Calculated properties

Task: estimate the r2SCAN+rVV10//rev-vdW-DF2 result for the reaction Ir(EtCp)(cod)* → Ir(cyclo[C(CHCH3)CHCHCHCH])(cod)* + H* on Ir(111) precovered with 0.6 (EtCp) per nm² (1.61 nm² cell, cod: 1,5-cyclooctadiene) (remark: the same calculation in rev-vdW-DF2 missed its lab check on clean surfaces' barriers; it binds differently on the clean surface).
Answer: transition-state destabilization relative to the clean surface, both energies referenced to the gas (positive = less stable) 0.34 eV

Task: estimate the optB88-vdW//rev-vdW-DF2 result for the reaction SiH4* → SiH3* + H* on Mo(110) precovered with 3.6 Br per nm² (1.12 nm² cell) (remark: the same calculation in rev-vdW-DF2 missed its lab check on clean surfaces' barriers; the clean surface's value is doubtful).
Answer: transition-state destabilization relative to the clean surface, both energies referenced to the gas (positive = less stable) 0.33 eV

Task: estimate the RPBE//rev-vdW-DF2 result for the reaction OH* → H* + O* on Si-terminated tetragonal MoSi2(112) precovered with 7.3 O per nm² (cell cross-section 1.24 nm^2) (remark: the layer has a lower arrangement that the search missed; the surface itself rearranges; counts from the reactant's rearranged layer; may include a further rebuilding of the surface).
Answer: transition-state destabilization relative to the clean surface, both energies referenced to the gas (positive = less stable) -1.41 eV

Task: estimate the r2SCAN+rVV10//rev-vdW-DF2 result for the reaction Rh(acac)(CO)2* → Rh(CH3C(O)CHC(CH2)O)(CO)2* + H* on Rh(111) precovered with 10.2 Si per nm² (1.57 nm² cell, acac: acetylacetonate) (remark: the same calculation in rev-vdW-DF2 missed its lab check on clean surfaces' barriers; the slab's lower magnetic state isn't used; it binds differently on the clean surface).
Answer: transition-state destabilization relative to the clean surface, both energies referenced to the gas (positive = less stable) 0.97 eV

Task: estimate the optB88-vdW//rev-vdW-DF2 result for the surface reaction *HCl → *Cl + *H on the Ru(0001) surface already carrying 7.9 chlorine atoms per nm² (cell cross-section 1.02 nm^2) (remark: the same calculation in rev-vdW-DF2 missed its lab check on clean surfaces' barriers; it binds differently on the clean surface; the clean surface's value is doubtful).
Answer: transition-state destabilization relative to the clean surface, both energies referenced to the gas (positive = less stable) 0.52 eV

Task: estimate the rev-vdW-DF2 result for the reaction Cu(dmap)2* → Cu(CH3N(CH3)CH2CH(CH2)O)(dmap)* + H* on Al-terminated θ-CuAl2(001) precovered with 1.6 dmap per nm² (1.83 nm² cell, dmap: 1-dimethylamino-2-propoxide) (remark: this method missed its lab check on clean surfaces' barriers; the surface itself rearranges; the layer rearranges into a higher form than its reference, and a lower one may exist; a lower path, on which other bonds change too, may exist; it binds differently on the clean surface).
Answer: transition-state destabilization relative to the clean surface, both energies referenced to the gas (positive = less stable) 1.94 eV

Task: estimate the r2SCAN+rVV10//rev-vdW-DF2 result for the reaction AlH3(N(CH3)3)* → AlH3* + N(CH3)3* on Al/Ni-terminated NiAl(110) precovered with 22.4 Ni per nm² (cell cross-section 0.94 nm^2) (remark: the same calculation in rev-vdW-DF2 missed its lab check on clean surfaces' barriers; the barrier may be far too high, as the path may not begin at the reactant's lowest pose; may include the slab's own magnetism; only an estimate, as no saddle converged; the clean surface's value is doubtful).
Answer: transition-state destabilization relative to the clean surface, both energies referenced to the gas (positive = less stable) -0.86 eV

Q: What does rev-vdW-DF2 give for the reaction CO* → C* + O* on Ni/Si-terminated NiSi(111) precovered with 13.0 Si per nm² (cell cross-section 1.16 nm^2) (remark: this method missed its lab check on clean surfaces' barriers; the surface itself rearranges; the clean surface was searched harder than the layer)?
A: The transition-state destabilization relative to the clean surface, both energies referenced to the gas (positive = less stable) is 0.34 eV.